Compound; Case; Theory; Remark; Adsorption energy E_ads (negative = exothermic) [eV]
BuPO3H2 adsorbed on dried amorphous SiO2, with strained, exposed Si and 1.4 free OH per nm²; associative (non-dissociative) adsorption at 0.69 nm⁻²; ωB97M-V//r²SCAN+rVV10; "the same calculation in r2SCAN+rVV10 missed its lab check; one small patch, and a learned potential made the glass; the surface is metastable, as it has a lower form; at best metastable, as a reacted form is lower in r2SCAN+rVV10"; -2.43